Calculated properties

r2SCAN+rVV10 predicts that polar orthorhombic ZrO2 (space group 29) with cation-site Be at 3.12% and compensating O vacancies on 1.56% of the O sublattice ((111)-oriented film at -2% biaxial strain, single Zr31BeO63 special quasirandom structure) has a mean Born effective charge of Be of 2.01 e, a mean Born effective charge of Zr of 5.36 e and a mean Born effective charge of O of -2.67 e.
r2SCAN+rVV10 predicts that wurtzite BeO with 4.17% Zn on the cation sublattice (zero pressure, one Be46Zn2O48 SQS) has a mean Born effective charge of Be (perpendicular to c) of 1.82 e, a mean Born effective charge of Be (along c) of 1.87 e, a mean Born effective charge of Zn (perpendicular to c) of 1.85 e, a mean Born effective charge of Zn (along c) of 1.97 e, a mean Born effective charge of O (perpendicular to c) of -1.82 e and a mean Born effective charge of O (along c) of -1.88 e.
r2SCAN+rVV10 gives polar orthorhombic (Pca21) Hf0.5Zr0.5O2 with Be on 3.12% of the cation sites and compensating vacancies on 1.56% of the O sites ((001) film at 0% biaxial strain, one quasi-random Zr16Hf15BeO63 cell) a mean Born effective charge of Be of 1.96 e, a mean Born effective charge of Hf of 5.22 e, a mean Born effective charge of Zr of 5.30 e and a mean Born effective charge of O of -2.62 e.
r2SCAN+rVV10 gives BeO in the wurtzite structure (at its own relaxed lattice constants) a mean Born effective charge of Be (perpendicular to c) of 1.81 e, a mean Born effective charge of Be (along c) of 1.86 e, a mean Born effective charge of O (perpendicular to c) of -1.81 e and a mean Born effective charge of O (along c) of -1.86 e.
r2SCAN+rVV10 gives monoclinic P21/c HfO2 with 6.25% cation-site Be doping and 3.12% of O sites vacant for charge compensation (zero pressure, one Hf30Be2O62 SQS) a mean Born effective charge of Be of 1.99 e, a mean Born effective charge of Hf of 5.05 e and a mean Born effective charge of O of -2.51 e.
r2SCAN+rVV10 gives polar orthorhombic HfO2 (space group 29) with cation-site Be at 3.12% and compensating O vacancies on 1.56% of the O sublattice ((001)-oriented film at +2% biaxial strain, single Hf31BeO63 special quasirandom structure) a mean Born effective charge of Be of 1.95 e, a mean Born effective charge of Hf of 5.18 e and a mean Born effective charge of O of -2.58 e.